Calculated properties

| Compound | Symmetry | Theory | Density of states within about 0.4 eV of the Fermi level [states/eV per atom] | Shear modulus (Hill average) [GPa] | Young's modulus (Hill average) [GPa] | Elastic constant C11 [GPa] | Elastic constant C12 [GPa] | Elastic constant C13 [GPa] |
|---|---|---|---|---|---|---|---|---|
| Sn₃Pd₁₂Ca | P4/mmm | HSE | 0.304 | 54.98 | 145.9 | 195.7 | 109.5 | 115.8 |